Calculated properties

A neutral zirconium monovacancy (VZr) (next to 1 C and 2 O) in orthorhombic Zr₄CO in Pnc2 (24-atom host supercell, chemical potentials taken from the elemental phases) was studied in r²SCAN, where its formation energy equals 3.13 eV.

W substituting for Mo in MoCu2Al6 in P-3m1 (1 in 4) was studied in GGA-PBEsol, where its substitution energy equals 0.65 eV.

Within r²SCAN+D4+SOC, tetragonal Al₂BP₂As in I4̄m2 is found to have a formation energy of -0.34 eV/atom.

tetragonal AgCu₂Al₄ in I4mm was studied in PET-MAD-S 1.6 (machine-learned potential), where its bulk modulus equals 98 GPa.

Within optB88-vdW, Sr2TeSeV4O16 in C2/m is found to have a volume of 15.2 Å³/atom.

A 2D slab of monoclinic Hf₃ZrSe₆Te₂ in Cm (1-layer) was studied in r²SCAN (remark: doubtful: it includes the strain energy of another functional's geometry), where its formation energy equals -1.40 eV/atom.

Within BLYP, the (11-20) surface of BaMnPtO6 in P312 (5.1 Å film) is found to have a largest spin moment on one atom of 1.456 μB.

Within OFR2, tetragonal Sc₅Pt₄Sn in P4/mmm is found to have a density of states within about 0.4 eV of the Fermi level of 0.638 states/eV per atom.

Within r²SCAN, tetragonal Rb₂NaMgF₆ in I4/mmm is found to have a lattice constant a of 5.966 Å and a lattice constant c of 8.431 Å.

The (110) surface of cubic Hf₂MoPd in Fm3̄m (11.5 Å thick film) was studied in HSE, where its density of states within about 0.2 eV of the Fermi level equals 0.559 states/eV per atom.

TaSn3S4Se4 in P2/m was studied in SOGGA, where its density of states within about 0.4 eV of the Fermi level equals 0.180 states/eV per atom.

The (110) surface of cubic ThIrBi in F4̄3m (4.8 Å thick film) was studied in HSE, where its calculated band gap equals 0.73 eV.

Within HSE, monoclinic Zr₂Ti₂N₃ in C2/m is found to have a density of states within about 0.2 eV of the Fermi level of 0.374 states/eV per atom.

A neutral Ru-on-P antisite in BaRu2BP in I4mm (25-atom cell, from the pure elements) was studied in N12 (remark: doubtful: it includes the strain energy of another functional's geometry), where its formation energy equals 5.62 eV.

Within GGA-PBEsol, La2Cu5PdNi4 in Cmmm is found to have a volume of 14.7 Å³/atom.

monoclinic Hf₂PtS₂Te₂Se₂ in Cm was studied in rev-vdW-DF2, where its formation energy equals -0.91 eV/atom.